{"compound": "ZnCo4S5", "space_group": "I-4m2", "method": "r2SCAN", "E_f [eV/atom]": -0.59}
{"compound": "tetragonal Zr2W3B3", "space_group": "P4/mbm", "method": "r2SCAN", "E_f [eV/atom]": -0.37}
{"compound": "triclinic ZnAu3GaSe4", "space_group": "P1", "method": "r2SCAN+rVV10", "E_f [eV/atom]": -0.28}
{"compound": "orthorhombic CdPo", "space_group": "Pnnm", "method": "PBEsol", "E_f [eV/atom]": -0.16}